{"formula": "tetragonal AgHf4Rh", "sg": "P4/mmm", "xc": "DFT (PBEsol)", "elastic modulus C33 [GPa]": 176.7, "elastic modulus C44 [GPa]": 79.57, "direction-averaged ω_p [eV]": 3.743, "bare in-plane plasma frequency ω_p,ab [eV]": 4.176, "Drude plasma energy ħω_p along the c axis [eV]": 2.676, "direction-averaged resistivity scaling figure of merit (ρ_0λ) [10⁻¹⁶ Ω m²]": 15.98}
{"formula": "AgAcPH", "sg": "P4/nmm", "xc": "DFT (PBEsol)", "elastic modulus C33 [GPa]": 69.36, "elastic modulus C44 [GPa]": 61.71, "isotropic Poisson ratio (VRH)": 0.270, "longitudinal acoustic velocity (polycrystalline average) [km/s]": 3.985, "polycrystalline shear wave velocity [km/s]": 2.236, "elastic-constant Debye temperature T_D [K]": 282.2}
{"formula": "tetragonal GaTaY", "sg": "P4/nmm", "xc": "DFT (PBEsol)", "elastic modulus C33 [GPa]": 151.8, "elastic modulus C44 [GPa]": 51.27, "direction-averaged ω_p [eV]": 3.504, "bare in-plane plasma frequency ω_p,ab [eV]": 4.127, "direction-averaged resistivity scaling figure of merit (ρ_0λ) [10⁻¹⁶ Ω m²]": 19.07, "basal-plane ρλ [10⁻¹⁶ Ω m²]": 14.20}
{"formula": "tetragonal Al2LaPtZn", "sg": "I4mm", "xc": "DFT (PBEsol)", "elastic modulus C33 [GPa]": 147.1, "elastic modulus C44 [GPa]": 49.13, "direction-averaged ω_p [eV]": 4.649, "bare in-plane plasma frequency ω_p,ab [eV]": 5.016, "Drude plasma energy ħω_p along the c axis [eV]": 3.811, "direction-averaged resistivity scaling figure of merit (ρ_0λ) [10⁻¹⁶ Ω m²]": 13.22}
{"formula": "YScSb2", "sg": "R-3m", "xc": "DFT (r2SCAN)", "elastic modulus C33 [GPa]": 105.0, "elastic modulus C44 [GPa]": 52.79, "isotropic Poisson ratio (VRH)": 0.249, "longitudinal acoustic velocity (polycrystalline average) [km/s]": 4.608, "polycrystalline shear wave velocity [km/s]": 2.665, "elastic-constant Debye temperature T_D [K]": 291.1}
{"formula": "rhombohedral CdHg4Mg2S7", "sg": "R3m", "xc": "DFT (PBEsol)", "elastic modulus C33 [GPa]": 89.86, "elastic modulus C44 [GPa]": 14.33, "isotropic Poisson ratio (VRH)": 0.373, "longitudinal acoustic velocity (polycrystalline average) [km/s]": 3.755, "polycrystalline shear wave velocity [km/s]": 1.692, "elastic-constant Debye temperature T_D [K]": 195.7}
{"formula": "tetragonal In2Nb5Ti", "sg": "I4/mmm", "xc": "DFT (PBEsol)", "elastic modulus C33 [GPa]": 187.0, "elastic modulus C44 [GPa]": 73.64, "isotropic Poisson ratio (VRH)": 0.321, "longitudinal acoustic velocity (polycrystalline average) [km/s]": 5.213, "polycrystalline shear wave velocity [km/s]": 2.675, "elastic-constant Debye temperature T_D [K]": 339.5}
{"formula": "tetragonal CdGeRu3Si", "sg": "I4/mmm", "xc": "DFT (r2SCAN)", "elastic modulus C33 [GPa]": 278.5, "elastic modulus C44 [GPa]": 60.41, "isotropic Poisson ratio (VRH)": 0.331, "longitudinal acoustic velocity (polycrystalline average) [km/s]": 5.474, "polycrystalline shear wave velocity [km/s]": 2.751, "elastic-constant Debye temperature T_D [K]": 379.9}
{"formula": "hexagonal ordered Mg0.5Zn1.5Pt", "sg": "P6/mmm", "xc": "DFT-LDA", "elastic modulus C33 [GPa]": 320.0, "elastic modulus C44 [GPa]": 56.27, "isotropic Poisson ratio (VRH)": 0.343, "longitudinal acoustic velocity (polycrystalline average) [km/s]": 4.477, "polycrystalline shear wave velocity [km/s]": 2.191, "elastic-constant Debye temperature T_D [K]": 294.4}
{"formula": "KAsO3", "sg": "R-3", "xc": "DFT (PBEsol)", "elastic modulus C33 [GPa]": 106.7, "elastic modulus C44 [GPa]": 33.89, "isotropic Poisson ratio (VRH)": 0.259, "longitudinal acoustic velocity (polycrystalline average) [km/s]": 5.958, "polycrystalline shear wave velocity [km/s]": 3.400, "elastic-constant Debye temperature T_D [K]": 474.9}
{"formula": "tetragonal Mg2Pt3W", "sg": "P4/mmm", "xc": "DFT (PBEsol)", "elastic modulus C33 [GPa]": 255.4, "elastic modulus C44 [GPa]": 99.02, "direction-averaged ω_p [eV]": 5.644, "bare in-plane plasma frequency ω_p,ab [eV]": 6.142, "Drude plasma energy ħω_p along the c axis [eV]": 4.483, "direction-averaged resistivity scaling figure of merit (ρ_0λ) [10⁻¹⁶ Ω m²]": 12.43}
{"formula": "tetragonal Fe2MnPd", "sg": "I4/mmm", "xc": "DFT (PBEsol)", "remark": "not the ground state", "elastic modulus C33 [GPa]": 248.4, "elastic modulus C44 [GPa]": 77.98, "largest local spin magnetic moment μ_spin [μ_B]": 3.295}